DFT results

* pair of neutral Cr and Rb atoms in vacuum, state: lowest found, energy reference: free atoms: scalar-relativistic PBE0 (remark: not checked against measurements) interaction energy (0.25 Å apart) 9278.2 eV, interaction energy (0.3 Å apart) 6116.2 eV, interaction energy (0.35 Å apart) 4168.0 eV, interaction energy (0.4 Å apart) 2848.5 eV, interaction energy (0.45 Å apart) 2019.3 eV, interaction energy (0.5 Å apart) 1482.3 eV
* an isolated pair of neutral Rh atoms, lowest electronic state found, relative to the separate atoms: scalar-relativistic PBE0 (remark: not checked against measurements) interaction energy (0.8 Å apart) 549.1 eV, interaction energy (0.9 Å apart) 320.6 eV, interaction energy (1 Å apart) 191.7 eV, interaction energy (1.1 Å apart) 116.2 eV, interaction energy (1.2 Å apart) 70.91 eV, interaction energy (1.3 Å apart) 43.27 eV
* pair of neutral O and Na atoms in vacuum, state: lowest found, energy reference: free atoms: scalar-relativistic Hartree-Fock (remark: not checked against measurements) interaction energy (0.3 Å apart) 949.1 eV, interaction energy (0.35 Å apart) 658.9 eV, interaction energy (0.4 Å apart) 465.6 eV, interaction energy (0.45 Å apart) 334.0 eV, interaction energy (0.5 Å apart) 242.3 eV, interaction energy (0.6 Å apart) 133.2 eV
* an isolated pair of neutral Be and Re atoms, lowest electronic state found, relative to the separate atoms: scalar-relativistic ωB97M-V (remark: not checked against measurements; lacks spin-orbit coupling, which matters here) interaction energy (1.3 Å apart) 9.691 eV, interaction energy (1.4 Å apart) 6.244 eV, interaction energy (1.5 Å apart) 3.926 eV, interaction energy (1.6 Å apart) 2.382 eV, interaction energy (1.8 Å apart) 0.859 eV, interaction energy (2 Å apart) 0.303 eV
* pair of neutral P and Co atoms in vacuum, state: lowest found, energy reference: free atoms: scalar-relativistic r2SCAN (remark: not checked against measurements) interaction energy (0.2 Å apart) 7737.5 eV, interaction energy (0.25 Å apart) 4901.7 eV, interaction energy (0.3 Å apart) 3199.5 eV, interaction energy (0.35 Å apart) 2171.0 eV, interaction energy (0.4 Å apart) 1513.1 eV, interaction energy (0.45 Å apart) 1083.4 eV
* pair of neutral Sr and Sn atoms in vacuum, state: lowest found, energy reference: free atoms: scalar-relativistic PBE0 (remark: not checked against measurements) interaction energy (0.3 Å apart) 11152.1 eV, interaction energy (0.35 Å apart) 7646.0 eV, interaction energy (0.4 Å apart) 5318.1 eV, interaction energy (0.45 Å apart) 3766.5 eV, interaction energy (0.5 Å apart) 2759.2 eV, interaction energy (0.6 Å apart) 1593.4 eV
* pair of neutral Fe and Nb atoms in vacuum, state: lowest found, energy reference: free atoms: scalar-relativistic ωB97M-V (remark: not checked against measurements) interaction energy (0.25 Å apart) 10829.3 eV, interaction energy (0.3 Å apart) 7075.5 eV, interaction energy (0.35 Å apart) 4711.7 eV, interaction energy (0.4 Å apart) 3281.1 eV, interaction energy (0.45 Å apart) 2349.4 eV, interaction energy (0.5 Å apart) 1714.3 eV
* an isolated pair of neutral Co and Tc atoms, lowest electronic state found, relative to the separate atoms: scalar-relativistic ωB97M-V (remark: not checked against measurements) interaction energy (0.6 Å apart) 1002.0 eV, interaction energy (0.7 Å apart) 536.3 eV, interaction energy (0.8 Å apart) 299.5 eV, interaction energy (0.9 Å apart) 173.9 eV, interaction energy (1 Å apart) 103.1 eV, interaction energy (1.1 Å apart) 60.99 eV
* an isolated pair of neutral Cr and Au atoms, lowest electronic state found, relative to the separate atoms: scalar-relativistic ωB97M-V (remark: not checked against measurements) interaction energy (1.3 Å apart) 41.69 eV, interaction energy (1.4 Å apart) 27.44 eV, interaction energy (1.5 Å apart) 17.38 eV, interaction energy (1.6 Å apart) 10.76 eV, interaction energy (1.8 Å apart) 3.342 eV, interaction energy (2 Å apart) -0.031 eV
* pair of neutral Na and Zr atoms in vacuum, state: lowest found, energy reference: free atoms: scalar-relativistic MP2 (remark: not checked against measurements) interaction energy (1.3 Å apart) 27.47 eV, interaction energy (1.4 Å apart) 18.84 eV, interaction energy (1.5 Å apart) 12.88 eV, interaction energy (1.6 Å apart) 8.926 eV
* pair of neutral As and Rh atoms in vacuum, state: lowest found, energy reference: free atoms: scalar-relativistic LDA (remark: not checked against measurements) interaction energy (1.3 Å apart) 34.08 eV, interaction energy (1.4 Å apart) 18.55 eV, interaction energy (1.5 Å apart) 8.836 eV, interaction energy (1.6 Å apart) 2.804 eV, interaction energy (1.8 Å apart) -3.002 eV, interaction energy (2 Å apart) -4.628 eV
* an isolated pair of neutral Cr and I atoms, lowest electronic state found, relative to the separate atoms: scalar-relativistic r2SCAN (remark: not checked against measurements) interaction energy (2.2 Å apart) -2.108 eV
* an isolated pair of neutral H and Se atoms, lowest electronic state found, relative to the separate atoms: scalar-relativistic ωB97M-V (remark: not checked against measurements) interaction energy (0.25 Å apart) 439.2 eV, interaction energy (0.3 Å apart) 288.0 eV, interaction energy (0.35 Å apart) 199.3 eV, interaction energy (0.4 Å apart) 143.9 eV, interaction energy (0.45 Å apart) 107.1 eV, interaction energy (0.5 Å apart) 81.13 eV
* pair of neutral F and La atoms in vacuum, state: lowest found, energy reference: free atoms: scalar-relativistic PBE0 (remark: not checked against measurements) interaction energy (0.6 Å apart) 547.0 eV, interaction energy (0.7 Å apart) 333.9 eV, interaction energy (0.8 Å apart) 198.9 eV, interaction energy (0.9 Å apart) 115.8 eV, interaction energy (1 Å apart) 66.53 eV, interaction energy (1.1 Å apart) 37.62 eV
* an isolated pair of neutral Rh and Os atoms, lowest electronic state found, relative to the separate atoms: scalar-relativistic ωB97M-V (remark: not checked against measurements) interaction energy (0.9 Å apart) 399.7 eV, interaction energy (1 Å apart) 238.7 eV
* pair of neutral Ar and Br atoms in vacuum, state: lowest found, energy reference: free atoms: scalar-relativistic ωB97M-V (remark: not checked against measurements) interaction energy (3 Å apart) 0.022 eV
* pair of neutral Cu and Ru atoms in vacuum, state: lowest found, energy reference: free atoms: scalar-relativistic CCSD(T) (remark: not checked against measurements) interaction energy (0.7 Å apart) 567.8 eV, interaction energy (0.8 Å apart) 327.7 eV, interaction energy (0.9 Å apart) 197.8 eV, interaction energy (1.3 Å apart) 28.99 eV, interaction energy (1.4 Å apart) 17.92 eV, interaction energy (1.6 Å apart) 6.387 eV
* an isolated pair of neutral Si and Zn atoms, lowest electronic state found, relative to the separate atoms: scalar-relativistic LDA (remark: not checked against measurements) interaction energy (1.8 Å apart) 0.363 eV, interaction energy (2 Å apart) -0.950 eV, interaction energy (2.2 Å apart) -1.358 eV
* pair of neutral Cr and Zr atoms in vacuum, state: lowest found, energy reference: free atoms: scalar-relativistic ωB97M-V (remark: not checked against measurements) interaction energy (2 Å apart) -0.422 eV
* pair of neutral Ca and Pt atoms in vacuum, state: lowest found, energy reference: free atoms: scalar-relativistic Hartree-Fock (remark: not checked against measurements; lacks spin-orbit coupling, which matters here) interaction energy (1 Å apart) 149.3 eV, interaction energy (1.1 Å apart) 94.56 eV, interaction energy (1.2 Å apart) 60.36 eV, interaction energy (1.3 Å apart) 38.52 eV, interaction energy (1.4 Å apart) 24.53 eV, interaction energy (1.5 Å apart) 15.50 eV
* pair of neutral N and Ar atoms in vacuum, state: lowest found, energy reference: free atoms: scalar-relativistic PBE0 (remark: not checked against measurements) interaction energy (0.1 Å apart) 9424.3 eV, interaction energy (0.125 Å apart) 6627.2 eV, interaction energy (0.15 Å apart) 4906.1 eV, interaction energy (0.2 Å apart) 2938.1 eV, interaction energy (0.25 Å apart) 1870.3 eV, interaction energy (0.3 Å apart) 1242.4 eV
* an isolated pair of neutral Ne and Si atoms, lowest electronic state found, relative to the separate atoms: scalar-relativistic ωB97M-V (remark: not checked against measurements) interaction energy (0.35 Å apart) 942.1 eV, interaction energy (0.4 Å apart) 673.8 eV, interaction energy (0.45 Å apart) 500.4 eV, interaction energy (0.5 Å apart) 385.4 eV, interaction energy (0.6 Å apart) 249.1 eV, interaction energy (0.7 Å apart) 149.0 eV
* an isolated pair of neutral Nb and Hf atoms, lowest electronic state found, relative to the separate atoms: scalar-relativistic ωB97M-V (remark: not checked against measurements; lacks spin-orbit coupling, which matters here) interaction energy (1.8 Å apart) 0.726 eV, interaction energy (2 Å apart) -1.693 eV, interaction energy (2.2 Å apart) -2.138 eV
* pair of neutral Zr and Te atoms in vacuum, state: lowest found, energy reference: free atoms: scalar-relativistic Hartree-Fock (remark: not checked against measurements) interaction energy (2.4 Å apart) -1.738 eV
* an isolated pair of neutral He and La atoms, lowest electronic state found, relative to the separate atoms: scalar-relativistic LDA (remark: not checked against measurements) interaction energy (2.4 Å apart) 0.097 eV, interaction energy (2.6 Å apart) 0.078 eV, interaction energy (2.8 Å apart) 0.069 eV, interaction energy (3 Å apart) 0.056 eV, interaction energy (3.25 Å apart) 0.038 eV
* pair of neutral N and Mn atoms in vacuum, state: lowest found, energy reference: free atoms: scalar-relativistic Hartree-Fock (remark: not checked against measurements) interaction energy (0.125 Å apart) 8690.0 eV, interaction energy (0.15 Å apart) 6335.9 eV, interaction energy (0.2 Å apart) 3634.1 eV, interaction energy (0.25 Å apart) 2244.3 eV, interaction energy (0.3 Å apart) 1477.2 eV, interaction energy (0.35 Å apart) 1025.9 eV
* pair of neutral Ar and Te atoms in vacuum, state: lowest found, energy reference: free atoms: scalar-relativistic MP2 (remark: not checked against measurements) interaction energy (2.6 Å apart) 0.936 eV, interaction energy (2.8 Å apart) 0.474 eV, interaction energy (3 Å apart) 0.225 eV, interaction energy (3.25 Å apart) 0.073 eV, interaction energy (3.5 Å apart) 0.010 eV
* pair of neutral N and Zr atoms in vacuum, state: lowest found, energy reference: free atoms: scalar-relativistic Hartree-Fock (remark: not checked against measurements) interaction energy (0.15 Å apart) 9288.6 eV, interaction energy (0.2 Å apart) 5442.3 eV, interaction energy (0.25 Å apart) 3508.0 eV, interaction energy (0.3 Å apart) 2320.5 eV, interaction energy (0.35 Å apart) 1582.9 eV, interaction energy (0.4 Å apart) 1114.4 eV
* pair of neutral Si and Tl atoms in vacuum, state: lowest found, energy reference: free atoms: scalar-relativistic CCSD(T) (remark: not checked against measurements) interaction energy (0.5 Å apart) 1657.7 eV, interaction energy (0.6 Å apart) 933.7 eV, interaction energy (0.7 Å apart) 563.6 eV, interaction energy (0.8 Å apart) 350.9 eV, interaction energy (0.9 Å apart) 219.1 eV
* pair of neutral Zn and Cd atoms in vacuum, state: lowest found, energy reference: free atoms: scalar-relativistic ωB97M-V (remark: not checked against measurements) interaction energy (0.8 Å apart) 406.8 eV, interaction energy (0.9 Å apart) 258.2 eV, interaction energy (1 Å apart) 166.4 eV, interaction energy (1.1 Å apart) 106.8 eV, interaction energy (1.2 Å apart) 68.35 eV, interaction energy (1.3 Å apart) 44.32 eV
* pair of neutral Fe and Cu atoms in vacuum, state: lowest found, energy reference: free atoms: scalar-relativistic r2SCAN (remark: not checked against measurements) interaction energy (2 Å apart) -1.371 eV
* pair of neutral Zr and Rh atoms in vacuum, state: lowest found, energy reference: free atoms: scalar-relativistic Hartree-Fock (remark: not checked against measurements) interaction energy (0.7 Å apart) 885.3 eV, interaction energy (0.8 Å apart) 528.8 eV, interaction energy (0.9 Å apart) 311.7 eV, interaction energy (1 Å apart) 185.6 eV, interaction energy (1.1 Å apart) 111.9 eV, interaction energy (1.2 Å apart) 67.88 eV